Simulation summary

compound	space group	expt.	functional	result
orthorhombic Mo3O8W	Immm	-	DFT (r2SCAN)	crystal density 7.498 g/cm3; avg. NN distance rNN 1.972 Å; length of lattice vector a 5.483 Å; length of lattice vector b 6.944 Å; c-axis lattice parameter 6.976 Å; average of the 6 shortest interatomic distances from the Mo site 2.023 Å
carbon dioxide-V	-	CO2 (cubic, Pa-3): density = 1.56 g/cm³ (194 K)	hybrid DFT (HSE06)	crystal density 3.228 g/cm3; avg. NN distance rNN 1.383 Å; length of lattice vector a 3.909 Å; c-axis lattice parameter 5.927 Å; average of the 4 shortest interatomic distances from the C site 1.383 Å